The reaction PH3(g) → PH2* + H* (dissociative adsorption) at the two atoms of one dimer (bare As and bare As) on clean GaAs(001)-c(4×4)β surface (site: central dimer of a block, cell area: 1.28 nm²) was studied in r2SCAN+rVV10, where its d(P–As) at the TS (bond formed) equals 2.54 Å, its d(H–As) at the TS (bond formed) equals 1.67 Å, its R(P-H) in the transition-state geometry, bond broken equals 1.89 Å and its lower limit of the transition-state imaginary frequency equals 744 cm^-1.